DFT results

the reaction SiHN(CH3)2* → N(CH3)2* + SiH* on Si/Ti-terminated Ti5Si3(0001) / rev-vdW-DF2 (remark: the program warned about an electronic state) / nitrogen-silicon distance in the activated complex (bond being broken) 3.58 Å / imaginary frequency of the transition state (magnitude, rigid slab) 103 cm-1 / transition-state net Bader charge of the adsorbate -1.22 e / ΔZPE‡ (forward) -0.07 eV